Within PBE, Ta₂NbCN₂ in #46 is found to have an average DOS within approximately ±0.4 eV of the Fermi level of 0.234 states/eV per atom and a relative energy E_rel (reference: Amm2 ordering) of -5.907 meV atom⁻¹.

ZrVSe4 in Pc was studied in RPBE, where its average DOS within approximately ±0.4 eV of the Fermi level equals 0.350 states/eV per atom, its spin polarisation of the electronic states near the Fermi level equals 72.58 % and its maximum spin magnetic moment on a single atom equals 1.311 Bohr magnetons.

Ru5GeSi2 in P2/m was studied in PBE (remark: doubtful: the average over energy may be far from the value at the Fermi level itself, and can even change the other way), where its average DOS within approximately ±0.4 eV of the Fermi level equals 0.780 states/eV per atom.

Within PBEsol, Ti₅Mo₂C₃N₄ in #8 is found to have an average DOS within approximately ±0.4 eV of the Fermi level of 0.410 states/eV per atom.

La₃Ir₂ in #148 was studied in SCAN, where its average DOS within approximately ±0.4 eV of the Fermi level equals 0.763 states/eV per atom.

mu-Ta₇Fe₆ was studied in r2SCAN, where its average DOS within approximately ±0.4 eV of the Fermi level equals 0.835 states/eV per atom, its spin polarisation of the electronic states near the Fermi level equals 4.01 % and its maximum spin magnetic moment on a single atom equals 1.909 Bohr magnetons.

ordered Cu₂Sn₀.₅Si₀.₅O₄ in #10 was studied in LDA, where its average DOS within approximately ±0.4 eV of the Fermi level equals 0.554 states/eV per atom.

Within r2SCAN, Ga₃N₂P in #156 (+2.4% biaxial strain parallel to (0001)) is found to have an average DOS within approximately ±0.4 eV of the Fermi level of 0.036 states/eV per atom, a ΔE vs. the undeformed cell of 14.02 meV atom⁻¹ and an average in-plane stress (σxx + σyy)/2 (tensile > 0) of 6.418 GPa.